Simulation summary

crystal & symmetry & system & theory & remark & result \\
\hline
Be on Nb's site in amorphous Ni60Nb40 & - & mean over sites & r²SCAN & a learned potential made the glass & Be magmom 0 Bohr magnetons; minimum interatomic distance to Be 2.42 angstrom \\
TiSi2 & Fddd & interstitial Be diffusion, a is the shortest and c the longest lattice vector & r²SCAN & - & μ(Be) at the transition state 0 Bohr magnetons; saddle-point relaxation volume 13.3 Å^3; minimum Be-Si distance at the transition state 2.07 angstrom; minimum Be-Ti distance at the transition state 2.38 angstrom \\